Simulation summary

crystal; case; theory; remark; longest intra-adsorbate Ta-Br bond length [Å]
TaBr5 on the Si-terminated (10-12) surface of TaSi2 precovered with 13.8 H/nm²; supercell area of 1.53 nm²; rev-vdW-DF2; it may split as it lands; 2.50